Computed values

Formula, Symmetry, Method, Remark, Bulk modulus K [GPa], measured
Hg3ZnSe3Te, Pmm2, PBEsol, -, 51, -
In2AlP2As, #8, PBEsol, -, 69, -
Ta2Rh2GaAl, P-6m2, MACE-MPA-0 (machine-learned potential), -, 212, -
PdFe5B2, #71, r2SCAN, -, 185, -
NbCrPt6, P4/mmm, SevenNet-l3i5 (machine-learned potential), -, 212, -
Cr3Fe, #223, HSEsol, doubtful, 322, -
Fe2CoB2, #127, LDA, doubtful: it relaxed to a cell whose proportions differ from the given one's by over 8%, 340, -
Nb3Pd2, #139, PET-OMAD-S (machine-learned potential), -, 195, -
B2 TiRu, Pm-3m, MACE-MPA-0 (machine-learned potential), -, 232, -
PbS, #139, LDA, -, 66, "PbS (galena, Fm-3m): bulk modulus 58.6 GPa (single crystal, 298 K, adiabatic)"
Au4Pd4Ge, #139, r2SCAN, -, 150, -
BaCaCu8Sb4, #12, MACE-MPA-0 (machine-learned potential), -, 50, -